Simulation summary

crystal	symmetry	theory	valence-band spin splitting Δv [meV]	spin splitting of the conduction band [meV]	conduction-band spin-splitting constant α [eV Å]
cubic Zn4RhY	F-43m	r2SCAN+SOC	13	0.00	0.09